DFT results

- bare TiN(100) against amorphous SiO2 terminated by 4.1 OH per nm², initial uptake of (1-ethyl-1,4-cyclohexadiene)(ethylbenzene)ruthenium after the inhibitor butanethiol (100 Pa; a full layer wherever it stays), partial pressure of the precursor: 10 Pa: transition-state theory on r2SCAN+rVV10 (no better than guessing on published processes) (remark: this method missed its lab check on sticking probabilities; first steps on ideal surfaces, not a film's selectivity; one patch of a glass that a learned potential made; the limits are for a further step that takes 1 s or no time; the reference surface relaxed to a lower form; the slab has a lower form; this approach missed its lab check on selectivity; uptake on SiO2 is rough; uptake on TiN(100) may be too low) lower limit of log10 of the uptake rate on TiN(100) over that on SiO2 at 150 °C -76.7, lower limit of log10 of the uptake rate on TiN(100) over that on SiO2 at 250 °C -62.9, lower limit of log10 of the uptake rate on TiN(100) over that on SiO2 at 350 °C -52.9, log10(r_TiN(100)/r_SiO2) upper bound (150 °C) -72.4, log10(r_TiN(100)/r_SiO2) upper bound (250 °C) -55.7, log10(r_TiN(100)/r_SiO2) upper bound (350 °C) -45.3